Relaxed structures from a DFT study of the ligand transfer F* + SiCl2(CH3)2 → Cl* + SiFCl(CH3)2, which hands Cl to the added Hf atom (originally bonded to 6 F) on HfF4(100) with one added HfF4 unit

They can include metastable forms and reference structures, such as a clean host or a free molecule. Learned potentials proposed many of the starting structures, and made any amorphous part.

A slab (C2Cl2F132H6Hf33Si), relaxed in r2SCAN+rVV10 with the first 54 atoms held:
176
Lattice="12.5099 0 0 -3.1301 12.1119 0 0 0 32.5" pbc="T T F"
F 6.862 3.337 6
F -0.847 4.198 6.009
F -0.958 9.393 6
F 3.844 10.254 6.009
F 12.185 1.041 6.611
F 3.534 3.062 6.595
F 4.365 7.097 6.611
F 8.224 9.118 6.595
F 9.27 5.714 6.898
F 1.45 11.769 6.898
F 7.005 0.626 7.086
F -0.815 6.682 7.086
F 9.272 3.13 7.294
F 1.452 9.186 7.294
Hf 7.364 2.529 7.61
Hf 10.753 4.718 7.566
Hf -0.456 8.585 7.61
Hf 2.933 10.774 7.566
F 1.586 2.205 8.095
F 6.276 8.261 8.095
F 4.196 5.037 8.199
F 8.885 11.093 8.199
F 5.468 2.561 8.308
F 10.158 8.617 8.308
F 11.482 2.902 8.389
F 3.661 8.958 8.389
Hf -0.117 1.059 8.47
Hf 3.429 3.119 8.461
Hf 4.573 7.115 8.47
Hf 8.118 9.175 8.461
F 7.421 4.031 8.985
F -0.319 5.206 9.028
F -0.399 10.087 8.985
F 4.371 11.262 9.028
F 1.973 4.347 9.243
F 6.662 10.404 9.243
F 10.512 0.708 9.254
F 3.602 1.217 9.28
F 8.157 1.512 9.276
F 6.129 6.044 9.302
F 2.691 6.764 9.254
F 8.292 7.274 9.28
F 0.337 7.568 9.277
F -1.691 12.1 9.302
F 9.638 5.04 9.384
F 1.818 11.096 9.384
F 0.243 1.979 10.409
F 4.248 3.604 10.396
Hf 7.881 5.522 10.368
Hf 1.084 5.927 10.354
F 4.932 8.034 10.41
F 8.938 9.661 10.396
Hf 0.06 11.578 10.368
Hf 5.774 11.983 10.354
F 7.175 0.332 11.424
F 6.29 4.591 11.422
F 2.77 5.389 11.433
F -0.667 6.381 11.401
F 0.845 9.928 11.399
F 5.282 10.255 11.447
F -1.524 10.654 11.409
F 7.444 11.443 11.424
F 4.664 0.397 11.496
F 2.286 0.932 11.51
F 9.453 1.522 11.513
F 8.685 3.912 11.459
F 0.611 4.201 11.473
F 9.348 6.422 11.531
F 6.975 6.971 11.52
F 1.631 7.554 11.527
F -0.022 0.389 12.292
Hf 0.913 2.268 12.336
Hf 4.387 4.419 12.319
F 4.696 6.432 12.336
Hf 5.609 8.327 12.331
F 7.473 9.13 12.346
Hf 9.071 10.481 12.298
F 2.796 3.075 12.39
F 5.197 2.572 12.737
F 3.617 8.594 12.727
F 9.857 8.624 12.728
F 11.437 2.585 12.771
F 2.577 10.796 12.927
Hf 5.971 0.698 13.121
F 7.565 2.046 13.144
Hf 9.422 2.865 13.128
Hf 10.657 6.78 13.14
F -0.263 8.15 13.109
Hf 1.622 8.944 13.078
F 10.336 4.76 13.166
F -0.121 5.772 13.809
F 8.034 4.228 13.933
F 5.653 4.765 13.949
F 5.597 9.68 13.924
F 0.335 10.325 13.879
F -2.132 10.826 13.883
F 4.063 0.537 13.968
F 9.734 0.928 13.987
F 1.561 1.161 13.984
F 0.969 3.572 14.002
F 3.151 4.911 14.027
F 8.696 6.609 14.013
F 6.283 7.278 14.037
F 7.886 10.923 13.973
F 4.439 11.817 14.022
F 1.911 7.135 14.095
F 2.486 9.438 14.995
Hf -0.667 11.707 15.044
F 6.108 1.417 15.092
F 10.013 3.13 15.076
Hf 1.393 5.304 15.069
Hf 7.154 5.688 15.082
F -1.713 7.422 15.058
Hf 6.162 11.302 15.098
F -0.983 9.82 15.889
F -0.281 4.376 16.036
F 2.826 1.316 16.134
F 6.995 9.681 16.061
F 8.409 0.762 16.214
F 6.715 3.855 16.159
F 8.822 5.136 16.186
F 5.396 6.03 16.175
F 0.417 6.71 16.16
F 4.541 10.446 16.201
F 1.072 11.321 16.174
F -2.283 11.94 16.299
F 2.151 3.865 16.419
F 2.8 6.273 16.367
F 7.55 7.222 16.436
F 7.592 12.067 16.388
Hf 2.6 10.194 16.912
Hf 6.954 1.983 16.98
Hf 10.436 4.091 16.985
F 1.1 8.833 16.957
F 11.342 2.212 17.087
F 4.916 2.346 17.131
Hf -0.899 8.059 17.11
F 10.744 6.102 17.253
F 9.625 8.467 17.294
F 6.274 0.02 17.378
F 8.745 2.925 17.399
F 3.611 8.495 17.551
Hf 3.026 2.596 17.808
Hf 4.18 6.525 17.821
Hf 12.1 0.45 17.9
Hf 7.569 8.725 17.913
F 1.085 1.94 17.975
F 4.081 4.513 17.953
F 8.525 10.55 18.144
F 5.953 7.219 18.381
F -0.834 9.829 18.357
F 3.491 0.712 18.536
F 6.078 9.76 18.524
F -0.242 7.395 18.747
F 1.725 10.481 18.709
F 10.698 4.039 18.841
F 6.781 2.13 18.858
F -2.03 11.822 19.099
F 10.985 0.807 19.364
F 3.339 6.546 19.494
F 8.227 8.027 19.535
F 2.809 3.054 19.621
Hf -0.107 11.166 19.773
F 1.794 11.987 20.636
H 5.568 2.819 20.935
F 2.455 0.24 21.146
Cl 0.058 9.382 21.267
Cl 7.535 0.302 21.799
C 5.112 2.4 21.833
H 4.03 2.531 21.778
Si 5.532 0.626 21.998
H 5.49 2.954 22.695
H 1.992 10.781 23.412
C 1.718 11.836 23.439
H 0.63 11.912 23.445
H 5.236 0.157 24.363

A slab (C2Cl2F132H6Hf33Si), relaxed in r2SCAN+rVV10 with the first 54 atoms held:
176
Lattice="12.5099 0 0 -3.1301 12.1119 0 0 0 32.5" pbc="T T F"
F 6.862 3.337 6
F -0.847 4.198 6.009
F -0.958 9.393 6
F 3.844 10.254 6.009
F 12.185 1.041 6.611
F 3.534 3.062 6.595
F 4.365 7.097 6.611
F 8.224 9.118 6.595
F 9.27 5.714 6.898
F 1.45 11.769 6.898
F 7.005 0.626 7.086
F -0.815 6.682 7.086
F 9.272 3.13 7.294
F 1.452 9.186 7.294
Hf 7.364 2.529 7.61
Hf 10.753 4.718 7.566
Hf -0.456 8.585 7.61
Hf 2.933 10.774 7.566
F 1.586 2.205 8.095
F 6.276 8.261 8.095
F 4.196 5.037 8.199
F 8.885 11.093 8.199
F 5.468 2.561 8.308
F 10.158 8.617 8.308
F 11.482 2.902 8.389
F 3.661 8.958 8.389
Hf -0.117 1.059 8.47
Hf 3.429 3.119 8.461
Hf 4.573 7.115 8.47
Hf 8.118 9.175 8.461
F 7.421 4.031 8.985
F -0.319 5.206 9.028
F -0.399 10.087 8.985
F 4.371 11.262 9.028
F 1.973 4.347 9.243
F 6.662 10.404 9.243
F 10.512 0.708 9.254
F 3.602 1.217 9.28
F 8.157 1.512 9.276
F 6.129 6.044 9.302
F 2.691 6.764 9.254
F 8.292 7.274 9.28
F 0.337 7.568 9.277
F -1.691 12.1 9.302
F 9.638 5.04 9.384
F 1.818 11.096 9.384
F 0.243 1.979 10.409
F 4.248 3.604 10.396
Hf 7.881 5.522 10.368
Hf 1.084 5.927 10.354
F 4.932 8.034 10.41
F 8.938 9.661 10.396
Hf 0.06 11.578 10.368
Hf 5.774 11.983 10.354
F 7.176 0.334 11.427
F 6.291 4.591 11.422
F 2.773 5.39 11.43
F -0.669 6.376 11.401
F 0.837 9.932 11.408
F 5.283 10.256 11.448
F -1.529 10.655 11.404
F 7.446 11.445 11.423
F 4.663 0.402 11.493
F 2.285 0.931 11.51
F 9.452 1.522 11.512
F 8.684 3.911 11.457
F 0.613 4.201 11.473
F 9.346 6.422 11.535
F 6.976 6.973 11.518
F 1.631 7.552 11.529
F -0.021 0.391 12.301
Hf 0.914 2.267 12.337
Hf 4.388 4.42 12.319
F 4.698 6.433 12.338
Hf 5.609 8.326 12.33
F 7.472 9.132 12.345
Hf 9.071 10.481 12.298
F 2.796 3.076 12.389
F 5.195 2.572 12.74
F 3.616 8.593 12.72
F 9.855 8.624 12.731
F 11.436 2.585 12.77
F 2.568 10.798 12.918
Hf 5.967 0.698 13.122
Hf 9.421 2.865 13.127
Hf 10.66 6.781 13.141
F -0.263 8.149 13.096
Hf 1.625 8.944 13.082
F 7.563 2.047 13.151
F 10.338 4.761 13.164
F -0.119 5.774 13.814
F 8.034 4.236 13.927
F 5.593 9.675 13.925
F 0.34 10.299 13.917
F -2.119 10.823 13.873
F 4.052 0.526 13.965
F 9.731 0.926 13.985
F 1.573 1.169 13.988
F 0.968 3.571 13.999
F 5.652 4.767 13.95
F 3.149 4.918 14.019
F 8.711 6.614 14.026
F 6.294 7.278 14.034
F 7.889 10.923 13.976
F 4.429 11.81 14.023
F 1.904 7.144 14.112
F 2.523 9.453 14.984
F 6.091 1.413 15.089
F 10.007 3.135 15.072
Hf 1.396 5.296 15.069
Hf 7.156 5.69 15.084
F -1.69 7.434 15.065
Hf 6.155 11.298 15.096
Hf -0.671 11.706 15.05
F -1.015 9.847 15.93
F -0.281 4.361 16.033
F 6.998 9.676 16.056
F 8.395 0.77 16.201
F 2.82 1.288 16.182
F 6.711 3.857 16.158
F 8.823 5.137 16.187
F 5.4 6.04 16.171
F 0.42 6.676 16.183
F 4.552 10.447 16.216
F 1.074 11.321 16.174
F -2.33 11.975 16.246
F 2.166 3.853 16.405
F 2.808 6.265 16.364
F 7.562 7.224 16.441
F 7.559 12.063 16.399
F 1.106 8.816 16.892
Hf 2.6 10.193 16.909
Hf 6.947 1.984 16.983
Hf 10.434 4.09 16.982
F 11.324 2.206 17.062
F 4.905 2.328 17.14
Hf -0.881 8.048 17.113
F 10.744 6.101 17.264
F 9.649 8.474 17.325
F 6.271 0.016 17.379
F 8.748 2.928 17.397
F 3.601 8.49 17.56
Hf 3.021 2.604 17.825
Hf 4.182 6.523 17.82
Hf 12.096 0.461 17.874
F 4.099 4.507 17.942
Hf 7.578 8.729 17.916
F 1.066 1.982 17.967
F 8.521 10.563 18.145
F 5.949 7.221 18.379
F -0.727 9.787 18.376
F 6.084 9.759 18.525
F 3.465 0.768 18.655
F -0.202 7.38 18.747
F 1.688 10.463 18.685
F 10.731 4.023 18.836
F 6.792 2.137 18.854
F -2.006 11.849 19.002
F 11.063 0.851 19.396
F 3.321 6.519 19.485
F 8.219 8.009 19.532
F 2.733 3.161 19.613
Hf -0.135 11.135 19.809
F 2.205 0.732 20.986
H 0.534 3.229 20.978
F -1.159 10.095 20.982
Cl 1.617 11.391 21.379
H 12.005 1.912 21.555
C 0.312 2.581 21.829
H 3.569 3.29 22.006
Si 1.803 1.641 22.33
H -0.028 3.212 22.653
C 3.313 2.573 22.787
H 4.152 1.892 22.934
Cl 1.355 0.233 23.73
H 3.146 3.118 23.718
